Computed values

With r²SCAN with HSE06 band edges, we obtain for an oxygen-for-nitrogen substitution in beta-NaFeO2-type ZnGeN$_2$ (4a site at (0.1, 0.14, 0.39)) a (+1/0) CTL above the VBM of 3.22 eV and a (+1/0) CTL below the CBM of 0.03 eV.
With r²SCAN, we obtain for a (100) slab of CeCr$_2$Al$_{20}$ [Fd$\bar{3}$m] (terminated by 2 Al over CeAl$_4$) a work function of 4.0 eV.
With HSE, we obtain for a (102) slab of TeF$_4$ [P2$_1$2$_1$2$_1$] (terminated by half a plane of F over F (out of Te$_2$F$_3$), Te (out of Te$_2$F$_3$), F, half a plane of F and F, from the bulk band edges) an electron affinity of 3.6 eV.
With r²SCAN, we obtain for a (001) slab of Hf$_4$TiC$_5$ [I4/m] (terminated by Hf$_4$TiC$_5$ over Hf$_4$TiC$_5$) a mean tensile surface stress (τ$_{11}$ + τ$_{22}$)/2 of 3.3 N/m.
Calculations on a (110) slab of antifluorite K$_2$Te (terminated by K$_2$Te over K$_2$Te, from the bulk band edges) with r²SCAN+rVV10 yield an electron affinity of 1.9 eV.
With r²SCAN, we obtain for a dilute Sn solute in MnAl$_{12}$ [Im$\bar{3}$] (remark: it replaces Al; with a chemical potential of 0.0 eV for the replaced atom) an enthalpy of solution from the pure element of 0.78 eV.
Calculations on a lithium-for-mercury substitution in Cu$_2$HgGeSeS$_3$ [Cm] with r²SCAN with HSE06 band edges yield a (0/−1) CTL above the VBM of 0.04 eV and a (0/−1) CTL below the CBM of 0.90 eV.
Calculations on a boron-for-carbon substitution adjacent to a silicon-site vacancy in beta-SiC with HSE (remark: B_C–v_Si(-1) can rearrange into a lower defect; v_Si can rearrange into a lower defect) yield a binding energy E$_b$ (positive = bound) for B$_{\mathrm{C}}$′ + V$_{\mathrm{Si}}^{×}$ ⇌ (B$_{\mathrm{C}}$-V$_{\mathrm{Si}}$)′ of 1.43 eV.
Calculations on a titanium-for-hafnium substitution adjacent to a hydrogen interstitial in HfZrO$_4$ [Pc] (ordered mixed crystal) with HSE (remark: the host may rearrange around Ti_Hf(+2)) yield a binding energy E$_b$ (positive = bound) for Fermi level at the host's own trapped hole's level of 0.06 eV.
Calculations on a carbon-for-nitrogen substitution in MgAl$_2$SiN$_4$ [I$\bar{4}$2m] (in the growth limit that most favours this defect) with r²SCAN with HSE06 band edges yield a formation energy (charge +3, Fermi level at VBM) of 1.03 eV, a formation energy (charge +2, Fermi level at VBM) of 0.72 eV, a formation energy (charge +1, Fermi level at VBM) of 1.08 eV, a formation energy (charge 0, Fermi level at VBM) of 1.94 eV and a formation energy (charge -1, Fermi level at VBM) of 4.46 eV.
With PBE0, we obtain for S on O's site next to interstitial O in monoclinic HfO2 [P21/c] (remark: S_O–O_i(+4) has rearranged away from the named sites) a binding energy E$_b$ (positive = bound) for S$_{\mathrm{O}}^{••••}$ + O$_{\mathrm{i}}^{×}$ ⇌ (S$_{\mathrm{O}}$-O$_{\mathrm{i}}$)$^{••••}$ of 3.63 eV.
With r²SCAN+rVV10 with HSE06 band edges, we obtain for a terbium-for-platinum substitution in PtOF$_2$ [Pca2$_1$] (remark: further charges may be stable) a number of unpaired electrons outside 4f shells in charge state 0 of 1 and a number of unpaired electrons outside 4f shells in charge state -1 of 0.00.